Simulation summary

Task: estimate the SevenNet-0 (machine-learned potential) result for TaW7 (space group C2/m) (+0.8% axial strain in the [100] direction).
Answer: volume 16.5 Å^3/atom